DFT results

Crystal	Symmetry	Case	Functional	Remark	Result	measured
CdHg3Se2S2	Cmm2	-	PBEsol	-	energy of mixing ΔE_mix (reference states: CdHg3Se4 and CdHg3S4, both in space group P-43m) 4.941 meV per atom	-
ZrV2O7	Pa-3	-	HSE06	-	computed widest DOS gap near the Fermi level EF 4.054 eV; computed HOMO-LUMO energy gap ΔEHL 4.054 eV	optical gap 2.05 eV (ceramic, 298 K, UV-vis absorption)
trigonal VNb2HfN4	#156	neutral N vacancy (Vac_N) (next to 3 Hf, 1 N and 3 V), 32-atom cell, from the pure elements	SCAN	doubtful: it includes the strain energy of another functional's geometry	energy of formation 2.92 eV	-
2H-niobium disulphide	-	Bi on the S site (Bi_S), 1 in 16	r²SCAN+SOC	doubtful: the cells may differ in a second way, such as a distortion that only some of them made, so their differences needn't come from the stated change	density of states within about 0.4 eV of the Fermi energy 0.591 states/eV per atom	-
monoclinic Hf2S2SeTe	#6	-	r²SCAN+D3(BJ)	-	unit cell dimension a 6.346 angstrom; b lattice parameter 3.739 angstrom; c lattice constant 6.442 angstrom; mass density 6.830 g/cm³; ⟨dNN⟩ 2.609 angstrom; conventional-cell β 93.28 deg	-
BeCu2SiSe4	I-42m	As substituting for Se, 5% As	HSE06	-	computed widest DOS gap near the Fermi level EF 0.826 eV; computed HOMO-LUMO energy gap ΔEHL 0.645 eV; total magnetization of the cell 1 μ_B; maximum atom-resolved spin moment 0.217 μ_B	-
tetragonal chromium mononitride	#139	Pb on the Cr site (Pb_Cr), 1 in 16	HSE06	-	density of states within about 0.4 eV of the Fermi energy 0.108 states/eV per atom; electron spin polarization in an energy window around EF -20.22 %; total magnetization of the cell 2.886 μ_B; maximum atom-resolved spin moment 2.616 μ_B	-
monoclinic SrSe2	#15	P on the Se site (P_Se), 1 in 16	r²SCAN+rVV10	-	total magnetization of the cell 1 μ_B; maximum atom-resolved spin moment 0.308 μ_B	-
SnGe3	R-3m	Si substituting for Sn, 1 in 8	r2SCAN	-	density of states within about 0.4 eV of the Fermi energy 0.053 states/eV per atom	-
PdCuIn4	I422	(100) surface, 13.2 Å film	PET-OMAD-S (machine-learned potential)	-	surface energy 0.84 J m-2	-
(0001) hexagonal Co3Cr surface	#194	3.9 Å film	LDA+SOC	doubtful: it includes the strain energy of another functional's geometry	surface energy 3.10 J m-2	-
V4W3	I4/mmm	neutral V vacancy (site 2 of 2), 35-atom cell	r2SCAN	-	density of states within about 0.4 eV of the Fermi energy 1.011 states/eV per atom	-
CrSi2-type niobium digermanide	-	neutral Ge vacancy (V_Ge), 27-atom cell	r2SCAN	-	average nearest-neighbor outward relaxation at the defect site -0.024 angstrom; maximum host-atom displacement Δr_max 0.164 angstrom	-
NaSr3Sb2H	Immm	-	HISS+SOC	-	CBM effective mass 0.62 m₀	-
hexagonal Ga2NiHf6	#189	-	PBEsol	-	bulk modulus B 131 GPa	-
triclinic Al2Ga5InSb8	#1	neutral Al vacancy (V_Al) (site 1 of 2), 32-atom cell, from the pure elements	PET-MAD-S 1.6 (machine-learned potential)	-	energy of formation 2.29 eV	-
wurtzite gallium(III) arsenide	-	Te on the Ga site (Te_Ga), 1 in 18	r2SCAN	-	unit cell dimension a 4.036 angstrom; c lattice constant 6.630 angstrom; mean dopant–neighbour distance over the 4 closest atoms 2.805 angstrom; change in average atomic volume 2.822 %	-
In2ZrSe3	P21/m	sheet, 1 layer	rVV10	-	E_vac − E_CBM 3.95 eV	-
AlGa3PSb3	-	(11-20) slab, about 8 Å thick (on the ordered crystal's own axes)	PBEsol	-	unit cell dimension a 7.263 angstrom; b lattice parameter 13.83 angstrom; ⟨dNN⟩ 2.512 angstrom; geometric thickness (center to center of the outermost atoms) 7.087 angstrom	-
cubic AlNiCoFe	#216	Ir on the Co site (Ir_Co), 1 in 8	LDA	doubtful: it includes the strain energy of another functional's geometry	substitution energy E_sub -0.14 eV	-
trigonal WTi2	#164	-	r2SCAN	-	density of states within about 0.4 eV of the Fermi energy 1.312 states/eV per atom	-
L12 Pd3V	-	Y on the Pd site (Y_Pd), 1 in 24	LDA	doubtful	total magnetization of the cell 12.46 μ_B	-
hexagonal Zr2Hf	#189	Ta on the Zr site (Ta_Zr) (next to 6 Hf and 6 Zr), 3.12% Ta	r2SCAN	-	density of states within about 0.4 eV of the Fermi energy 0.974 states/eV per atom	-
Mg2RhBiO6	R3	Co substituting for Rh, 1 in 4	r2SCAN	-	substitution energy E_sub -0.34 eV	-
monoclinic Mo3TiS7Se	#6	Cl on the S site (Cl_S) (site 6 of 7), 1 in 28	rVV10	-	density of states within about 0.4 eV of the Fermi energy 0.331 states/eV per atom	-
GaAl5	P-3m1	neutral Al-on-Ga antisite, 24-atom cell	TM	-	density of states within about 0.4 eV of the Fermi energy 0.407 states/eV per atom	-
Cs2SrSn2Se4	C2/m	-	r2SCAN	-	cell volume per atom 35.6 Å^3/atom	-
tetragonal InPt4	#87	-	r2SCAN	-	density of states within about 0.2 eV of the Fermi energy 0.972 states/eV per atom	-
(001) orthorhombic caesium permanganate surface	#62	11.9 Å film	r2SCAN	-	computed minimum vertical band gap 2.408 eV	-
tetragonal GaIn4As5	#82	-	PBEsol	-	elastic stiffness constant C44 37.96 GPa; ν (Hill average) 0.287; hardness (Vickers, empirical estimate) 4.340 GPa; aggregate compressional wave velocity VP 4.162 km/s; polycrystalline shear wave velocity 2.274 km/s; elastic Debye temperature θD 251.7 K	-
(100) monoclinic Al2In3P4As surface	#5	18.2 Å film	HSE06	-	VBM depth below vacuum 4.88 eV	-
breyite (CaSiO3)	P-1	Hf substituting for Ca (site 2 of 3), 1 in 6	HSE06	-	computed widest DOS gap near the Fermi level EF 4.666 eV; computed HOMO-LUMO energy gap ΔEHL 0.896 eV; total magnetization of the cell 1.999 μ_B; maximum atom-resolved spin moment 0.799 μ_B	-